First-principles data

(2×1)-reconstructed Ge(100) carrying one Br on every dimer atom, etch step (*Ge)GeBr3 + F(g) → *Ge• + GeBr3F(g) (F• breaking the last Ge-Ge back bond; once the site has reacted with 2 Br2), 1.28 nm² cell
functional: transition-state theory on RPBE//r²SCAN+rVV10
remark: r2SCAN+rVV10 missed its lab check on barriers; includes the strain of a crowded layer; semilocal DFT tends to lower or remove radicals' barriers
log10 of the rate constant (s⁻¹) from the adsorbed state at 25 °C: 10.9
log10 of the rate constant (s⁻¹) from the adsorbed state at 250 °C: 11.5
log10 of the rate constant (s⁻¹) from the adsorbed state at 600 °C: 11.8

otherwise bare GaAs(110) with its in-plane lattice constants changed by +3.0%, reaction CH3* + H* → CH4(g) (recombinative desorption) at two bonded surface atoms (Ga-CH3 and As-H), 1.44 nm² cell
functional: transition-state theory on ωB97M-V//r²SCAN+rVV10
remark: r2SCAN+rVV10 missed its lab check on barriers; a higher saddle may lie on the way
log10[k(400 °C)/s⁻¹]: -0.6
log10[k(550 °C)/s⁻¹]: 1.9
log10[k(700 °C)/s⁻¹]: 3.6